Calculated properties

Q: What does DFT-HSE06 give for neutral interstitial germanium in La8GeSe4S3 in R-3m (32-atom supercell, elemental reference states) (remark: doubtful: it includes the strain energy of another functional's geometry)?
A: The defect formation energy is 2.18 eV.

Task: estimate the r2SCAN+SOC result for NiWTi2 in Fm-3m.
Answer: electronic density of states near the Fermi level (within about 0.4 eV) 0.631 states/eV per atom